α-cristobalite SiO2(101) with 4.9 single silanols per nm², gain peak (mostly the O-H stretch of weakly hydrogen-bonded OH bonded to Si; the higher in wavenumber of 2 such) in the infrared difference spectrum (after less before, reacting groups only, field normal to the surface, 20 cm-1 line width) of the step Mg-O-H* + HfCl4 → Mg-O-HfCl3* + HCl (earlier: MgCp2 binds at O-H and loses Cp as CpH, then H2O replaces the grafted group's Cp with OH, releasing CpH), 1.6 nm² cell by r²SCAN+rVV10 (remark: such values missed their lab check in r2SCAN+rVV10; other bonds also changed, which the equation doesn't show; the product may have lower forms) => harmonic wavenumber 3790 cm-1
bare Mo(110), band of the rock of CH3 bonded to N (mixed with the antisymmetric N-C stretch of CH3 bonded to N; the 4th highest in wavenumber of 4 such; one mode per cell) at the reacting site before the step NMe2* + H* → HNMe2 (earlier: HNMe2 dissociates at a bond to H), 1.1 nm² cell by r²SCAN+rVV10 (remark: such values missed their lab check in r2SCAN+rVV10) => harmonic wavenumber 1023 cm-1, harmonic wavenumber with D in place of H 795 cm-1